Computed values

DFT-r2SCAN gives Cd2OSe (Cmc21) a reflectance (450 nm) of 23 %, a reflectance (550 nm) of 22 %, a reflectance (633 nm) of 22 % and a reflectance (650 nm) of 22 %.
DFT-r2SCAN gives NiAu3As8 (R-3) a reflectance (450 nm) of 59 %, a reflectance (550 nm) of 59 %, a reflectance (633 nm) of 57 % and a reflectance (650 nm) of 57 %.
DFT-r2SCAN predicts that La2Au2Ga3 (C2/m) has a reflectance (450 nm) of 53 %, a reflectance (550 nm) of 60 %, a reflectance (633 nm) of 58 % and a reflectance (650 nm) of 58 %.
DFT-r2SCAN gives Au5Al2Bi (Immm) a reflectance (450 nm) of 66 %, a reflectance (550 nm) of 70 %, a reflectance (633 nm) of 71 % and a reflectance (650 nm) of 71 %.